DFT results

formula	symmetry	case	theory	remark	ZPL position for hole capture by a center of charge 0 [eV]	Franck-Condon shift dFC for capture of a hole by a center of charge 0 [eV]	mean energy of the phonons coupled to hole capture by a centre of charge 0 [meV]	lower bound on the HR factor for hole capture at charge 0	classical energy barrier for hole capture by multiphonon emission at charge 0 [eV]	PL band maximum ħω_max for radiative capture of a VBM hole in charge state 0 [eV]
ordered Mg₀.₂₅Zn₀.₇₅O	#31	oxygen monovacancy, site 2a: 0 0.17 0.62	r2SCAN with HSE06 band edges	further charges may be stable	1.75	0.97	31	31.5	0.16	0.78